DFT results

non-crystalline SiO₂ with 4.1 surface OH groups per square nanometer, reaction [C2H3O2]* + Hf(NO3)4 → NO3* + [C2H3O2]Hf(NO3)3 at a full inhibitor layer of acetic acid (bound by AcOH + OH* → C2H3O2* + H2O; 3.4 per nm²), 1.45 nm² cell by r2SCAN+rVV10 (remark: not checked against measurements; an unconfirmed saddle; one patch of a glass that a learned potential made; the slab has a lower form) → transition-state energy (relative to the separated reactants) 0.32 eV, activation barrier (from the adsorbed state) 1.85 eV
clean (0001) surface of ruthenium, reaction Ta(NMe2)5 → Ta(NMe2)4* + NMe2* (Ta(NMe2)5 = pentakis(dimethylamido)tantalum) at a full inhibitor layer of acetylacetone (enol) (bound by Hacac → C5H7O2* + ½ H2; 2.5 per nm²), less one molecule per cell,, 1.57 nm² cell by optB88-vdW//r2SCAN+rVV10 (remark: not checked against measurements) → transition-state energy (relative to the separated reactants) 1.37 eV, activation barrier (from the adsorbed state) 2.64 eV, shift of the transition-state energy by the inhibitor (inhibited less uninhibited surface, each at its best site) 2.91 eV
hydroxylated m-ZrO₂(1̄11) slab carrying 4.5 bridging OH per nm², reaction O-H* + Hf(NMe2)4 → O-Hf(NMe2)3* + HNMe2 (Hf(NMe2)4 = tetrakis(dimethylamido)hafnium) at a full inhibitor layer of butanal (bound by butanal + H* → C4H9O*; 3.0 per nm²), less one molecule per cell,, 1.33 nm² cell by r2SCAN+rVV10 (remark: not checked against measurements; an unconfirmed saddle) → transition-state energy (relative to the separated reactants) -1.63 eV, activation barrier (from the adsorbed state) 0.45 eV, shift of the transition-state energy by the inhibitor (inhibited less uninhibited surface, each at its best site) 0.84 eV
amorphous Al2O3 with 7.2 OH per nm², reaction Mo(cht)(CO)3 → Mo(cht)(CO)2* + CO (Mo(cht)(CO)3 = tricarbonyl(cycloheptatriene)molybdenum) at a full inhibitor layer of aniline (bound by aniline + OH* → C6H6N* + H2O; 4.5 per nm²), less one molecule per cell,, 1.11 nm² cell by r2SCAN+rVV10 (remark: not checked against measurements; from a constrained structure, not a true saddle; one patch of a glass that a learned potential made; the slab has a lower form) → transition-state energy (relative to the separated reactants) 3.95 eV, activation barrier (from the adsorbed state) 4.67 eV, shift of the transition-state energy by the inhibitor (inhibited less uninhibited surface, each at its best site) 3.75 eV
clean (111) surface of copper, reaction Ta(NMe2)5 → Ta(NMe2)4* + NMe2* (Ta(NMe2)5 = pentakis(dimethylamido)tantalum) at a full inhibitor layer of butanethiol (bound by BuSH → C4H9S* + ½ H2; 6.1 per nm²), less one molecule per cell,, 1.48 nm² cell by rev-vdW-DF2//r2SCAN+rVV10 (remark: not checked against measurements; a surface atom is drawn up, over an unknown barrier; an unconfirmed saddle) → transition-state energy (relative to the separated reactants) 2.33 eV, activation barrier (from the adsorbed state) 2.82 eV, shift of the transition-state energy by the inhibitor (inhibited less uninhibited surface, each at its best site) 1.97 eV
H-free amorphous silicon oxycarbide with 9 at.% C (Si₄₂C₁₀O₆₄ model), reaction Si-C + NH3 → Si-NH2 + H-C of one molecule with one Si-C bond, at one 1.94 Å bond picked for a low transition state, with the attacked Si bonded to 3 O and 1 C, and the leaving C to 4 Si at angles of 106°, 110° and 114° to the bond by rev-vdW-DF2 on r2SCAN+rVV10 geometries (remark: barely checked against measurements; the glass is a bond-switching model; probably about 0.2 eV too low, to judge by coupled cluster on molecules) → transition-state energy (relative to the free gas and the empty glass) 0.44 eV, activation barrier (from the molecule's lowest state beside the bond) 1.11 eV
amorphous Si₄₀O₄₀N₁₈C₁₀H₁₄ cell representing SiOCN with 11 at.% H, reaction Si-O + H2 → Si-H + H-O of one molecule with one Si-O bond, at one 1.63 Å bond picked as typical, with the attacked Si bonded to 3 O and 1 C, and the leaving O to 2 Si at an angle of 160° to the bond by r2SCAN on r2SCAN+rVV10 geometries (remark: barely checked against measurements; the glass is a bond-switching model; probably about 0.2 eV too low, to judge by coupled cluster on molecules) → transition-state energy (relative to the free gas and the empty glass) 2.96 eV, activation barrier (from the molecule's lowest state beside the bond) 2.65 eV
bare TiN(100), reaction RuCp2 → C10H9Ru* + H* (by C-H scission, on the surface's metal atoms; RuCp2 = bis(cyclopentadienyl)ruthenium) at a full inhibitor layer of acetylacetone (enol) (bound by Hacac → C5H7O2* + ½ H2; 3.4 per nm²), 1.78 nm² cell by r2SCAN+rVV10 (remark: not checked against measurements; from a constrained structure, not a true saddle) → transition-state energy (relative to the separated reactants) 5.09 eV, activation barrier (from the adsorbed state) 5.67 eV, shift of the transition-state energy by the inhibitor (inhibited less uninhibited surface, each at its best site) 4.35 eV
non-crystalline HfO₂ with 6.7 surface OH groups per square nanometer, reaction [C4H9S]* + Hf(NEtMe)4 → NEtMe* + [C4H9S]Hf(NEtMe)3 (Hf(NEtMe)4 = tetrakis(ethylmethylamido)hafnium) at a full inhibitor layer of butanethiol (bound by BuSH + OH* → C4H9S* + H2O; 3.3 per nm²), 1.19 nm² cell by optB88-vdW//r2SCAN+rVV10 (remark: not checked against measurements; from a constrained structure, not a true saddle; one patch of a glass that a learned potential made) → transition-state energy (relative to the separated reactants) -0.08 eV, activation barrier (from the adsorbed state) 1.10 eV
Cu₂O(100) with a bridging OH density of 5.6 nm⁻², as a model of the native oxide on Cu, reaction O-H* + MoCl5 → O-MoCl4* + HCl at a full inhibitor layer of bis(dimethylamino)dimethylsilane (bound by SiMe2(NMe2)2 + H* → SiC4H12N* + C2H7N; 1.4 per nm²), less one molecule per cell,, 1.43 nm² cell by optB88-vdW//r2SCAN+rVV10 (remark: not checked against measurements) → transition-state energy (relative to the separated reactants) -1.95 eV, activation barrier (from the adsorbed state) 0.53 eV, shift of the transition-state energy by the inhibitor (inhibited less uninhibited surface, each at its best site) -0.23 eV, reaction energy (from the separated reactants to the adsorbed products) -2.40 eV, reaction energy (from the separated reactants to the separated products) -2.03 eV
amorphous SiO2 with one OH group to six Si (modelled as Si36O75H6), reaction Si-OH + NH3 → Si-NH2 + H2O of one molecule with one Si-OH bond, at one 1.61 Å bond picked as typical, with the attacked Si bonded to 4 O, and the leaving O to 1 H and 1 Si at an angle of 123° to the bond by rev-vdW-DF2 on r2SCAN+rVV10 geometries (remark: barely checked against measurements; the glass is a bond-switching model; probably about 0.2 eV too low, to judge by coupled cluster on molecules) → transition-state energy (relative to the free gas and the empty glass) 1.21 eV, activation barrier (from the molecule's lowest state beside the bond) 1.66 eV
clean Si(001) 2×1, reaction AsH3(g) → AsH2* + H* (dissociative adsorption) at the two atoms of one dimer (bare Ge and bare Ge), 2.36 nm² cell by r2SCAN+rVV10 (remark: this method missed its lab check on barriers) → transition-state energy (relative to the separated reactants) -0.17 eV, reverse barrier 1.68 eV
clean (110) surface of tungsten, reaction MoCl5 → MoCl4* + Cl* at a full inhibitor layer of thiophene (bound by thiophene → C4H4S*; 2.7 per nm²), less one molecule per cell,, 1.48 nm² cell by r2SCAN+rVV10 (remark: not checked against measurements) → transition-state energy (relative to the separated reactants) -4.46 eV, activation barrier (from the adsorbed state) 0.05 eV, shift of the transition-state energy by the inhibitor (inhibited less uninhibited surface, each at its best site) 2.30 eV, reaction energy (from the separated reactants to the adsorbed products) -5.74 eV
clean (0001) surface of cobalt, reaction Ru(EtCp)(NC4H4) → Ru(EtCp)* + NC4H4* (Ru(EtCp)(NC4H4) = (ethylcyclopentadienyl)(pyrrolyl)ruthenium), 0.84 nm² cell by rev-vdW-DF2//r2SCAN+rVV10 (remark: r2SCAN+rVV10 missed its lab check on barriers; from a constrained structure, not a true saddle) → transition-state energy (relative to the separated reactants) -1.82 eV
amorphous Si₃N₄ with 4.3×10¹⁴ cm⁻² NH₂ and 4.3×10¹⁴ cm⁻² NH, reaction MoO2Br2 → MoO2Br2* (in which the surface's Si-N bond parts) at a full inhibitor layer of acetic acid (bound by AcOH + NH2* → C2H3O2* + NH3; 4.3 per nm²), less one molecule per cell,, 1.16 nm² cell by r2SCAN+rVV10 (remark: not checked against measurements; its edge-sharing tetrahedra may be unusually reactive; one patch of a glass that a learned potential made; the slab has a lower form) → transition-state energy (relative to the separated reactants) -0.27 eV, activation barrier (from the adsorbed state) 1.08 eV, shift of the transition-state energy by the inhibitor (inhibited less uninhibited surface, each at its best site) 0.00 eV, reaction energy (from the separated reactants to the adsorbed products) -1.27 eV
clean (110) surface of molybdenum, reaction Ru(tmm)(CO)3 → C7H5O3Ru* + H* (by C-H scission; Ru(tmm)(CO)3 = tricarbonyl(trimethylenemethane)ruthenium) at a full inhibitor layer of bis(dimethylamino)dimethylsilane (bound by SiMe2(NMe2)2 → SiC6H17N2* + ½ H2; 2.0 per nm²), 1.54 nm² cell by r2SCAN+rVV10 (remark: not checked against measurements; an unconfirmed saddle; the inhibitors move aside, over an unknown barrier) → transition-state energy (relative to the separated reactants) -0.54 eV, shift of the transition-state energy by the inhibitor (inhibited less uninhibited surface, each at its best site) 4.65 eV